DFT results

crystal & theory & E_form [eV per atom] \\
\hline
pyrite-type ZnS2 & r2SCAN meta-GGA & -0.51 \\